DFT results

Calculations on TaNi$_4$ [I4/m, tetragonal] with r²SCAN yield a v$_F$ of 1.78 10⁵ m/s.
With r²SCAN, we obtain for NbV$_2$ [P6$_3$/mmc, hexagonal] a v$_F$ of 1.98 10⁵ m/s.
Calculations on Th$_3$PtCd$_5$ [P-62m, hexagonal] with r²SCAN yield a v$_F$ of 2.78 10⁵ m/s.
Calculations on Pa$_3$Ru$_3$Ga$_8$ [Immm, orthorhombic] with r²SCAN yield a v$_F$ of 2.71 10⁵ m/s.
Calculations on Y$_3$Ru$_4$Zn$_2$Sn$_5$ [Immm, orthorhombic] with r²SCAN yield a v$_F$ of 3.62 10⁵ m/s.
Calculations on ReGa$_3$ [P4$_2$/mnm, tetragonal] with r²SCAN yield a v$_F$ of 2.16 10⁵ m/s.
With r²SCAN, we obtain for Th$_3$Pt$_4$ [R-3, rhombohedral] a v$_F$ of 3.34 10⁵ m/s.
With r²SCAN, we obtain for CaPtCd [Pnma] a v$_F$ of 6.84 10⁵ m/s.